First-principles data

Formula  Case  Functional  Remark  Infrared intensity (per cell, field normal to the surface) [km/mol]
Si(100)-(2×1), with one OH and one H on each dimer, and every OH on the same side of the row  band of the bend of OH bonded to Si (2 modes per cell) at the reacting site before the step O-H* + MoO2Cl2 → O-MoO2Cl* + HCl, 1.2 nm² cell  GGA-PBEsol  not checked against measurements  66